## tetragonal MnIrAl2(110) surface (space group P4/mmm)
r2SCAN results
vacuum work function: 4.70 eV

## orthorhombic Ti2GeSi3(101) surface (space group C222_1)
r2SCAN results
vacuum work function: 4.30 eV

## hexagonal WRe2C2(10-11) surface (space group P6_3/mmc)
r2SCAN results
vacuum work function: 5.04 eV

## Ta2Co3Ni (space group R-3m), (01-15) surface
r2SCAN results
vacuum work function: 4.60 eV

## NbNiSi (space group Cmcm), (130) surface
r2SCAN results
vacuum work function: 4.49 eV

## monoclinic PtHg(100) surface (space group C2/m)
r2SCAN results
vacuum work function: 4.83 eV

## orthorhombic Li2Pt5Al(100) surface (space group Immm)
r2SCAN results
vacuum work function: 4.28 eV

## V4AlC4 (space group I4/m), (110) surface
PBEsol results
vacuum work function: 4.39 eV

## MgNi3Pd4 (space group P4/mmm), (114) surface
r2SCAN results
vacuum work function: 4.64 eV

## orthorhombic Mg2Pt2H(010) surface (space group Cmce)
PBEsol results
vacuum work function: 4.20 eV

## hexagonal Zr3Ta2N4(10-17) surface (space group P6_3/mmc)
PBEsol results
vacuum work function: 3.48 eV

## orthorhombic Zr2Ir3Pt3(112) surface (space group Pmmm)
PBEsol results
vacuum work function: 5.02 eV

## orthorhombic CoNiB(001) surface (space group Pnma)
r2SCAN results
vacuum work function: 4.62 eV

## tetragonal VFe(101) surface (space group I4/mcm)
PBEsol results
vacuum work function: 4.16 eV

## cubic NbMnFeAl(110) surface (space group F-43m)
r2SCAN results
vacuum work function: 4.48 eV

## FeRu (space group Pm-3m), (310) surface
r2SCAN results
vacuum work function: 4.21 eV